Calculated properties

According to HSE06 ΔSCF on r²SCAN geometries, a boron–chlorine defect pair (BC–ClC) in 4H-silicon carbide (4H polytype, charge 0, on the C site with 4 Si at 1.88 to 1.90 Å and the C site with 4 Si at 1.89 Å, atom: Cl with 4 Si at 2.22 to 2.60 Å, part of the defect) (remark: such values missed their lab check, which had only other elements) has a Cl 2p core-level shift with respect to Cl_C in the +3 charge state of -1.66 eV.